Calculated properties

1. lanthanum-doped AlN, rocksalt phase, doping level 8.33% of cation sites, no applied stress, one SQS realization with cell contents Al₄₄La₄N₄₈: r2SCAN+rVV10 cell volume divided by the number of cation sites 18.73 Å^3
2. Pca2₁ Hf₀.₅Zr₀.₅O₂ with 6.25% Al on cation sites, compensated by vacancies on 1.56% of O sites, (111) film, -2% biaxial strain, one Hf₁₅Zr₁₅Al₂O₆₃ SQS, lowest-barrier unconstrained switching path found, 32 f.u.: r2SCAN+rVV10 (remark: the polar phase is strongly distorted) transition-state cell volume normalized per cation site 32.96 Å^3, calculated bandgap (at the transition state) 4.26 eV
3. Pca2₁ ZrO₂ with 3.12% Ca on cation sites, compensated by vacancies on 1.56% of O sites, (001) film, in-plane biaxial strain +2%, a single quasi-random Zr₃₁CaO₆₃ configuration: r2SCAN+rVV10 cell volume divided by the number of cation sites 35.03 Å^3, average anion off-centring along the polar direction, relative to the fluorite sites 0.252 Å, average in-plane normal stress, (σ_1 + σ_2)/2, tension positive 7.7 GPa
4. wurtzite-type AlN with zinc substituted on 8.33% and hafnium on 8.33% of the cation sites, (0001) film, in-plane biaxial strain +1%, a single quasi-random Al₄₀Zn₄Hf₄N₄₈ configuration: r2SCAN+rVV10 cell volume divided by the number of cation sites 21.94 Å^3, axial ratio c/a 1.556, mean wurtzite internal parameter u 0.3887, average in-plane normal stress, (σ_1 + σ_2)/2, tension positive 4.1 GPa